{"compound": "aqueous [Ni(CO3)(H2O)4]", "system": "distorted octahedral, triplet, ligand bound by 2 O; ligand, in any protonation state: carbonate", "method": "ωB97M-V/SMD//B3LYP-D4 with no outer waters", "Ni–ligand Wiberg bond order (O donor)": 0.22, "Ni–O(H2O) WBI": 0.15}